Computed values

Within transition-state theory on rev-vdW-DF2//r²SCAN+rVV10 (no better than guessing on published processes), the initial uptake of tetrakis(tert-butoxo)hafnium with no inhibitor on bare Cu(111) versus β-Si3N4(0001) with 6.0 OH and 6.0 NH per nm² (precursor at 10 Pa) (remark: this method missed its lab check on sticking probabilities; first steps on ideal surfaces, not a film's selectivity; the slab has a lower form; this approach missed its lab check on selectivity) is found to have a base-10 logarithm of the Cu(111)-to-hydroxylated-Si3N4 uptake rate ratio at 150 °C of 1.1.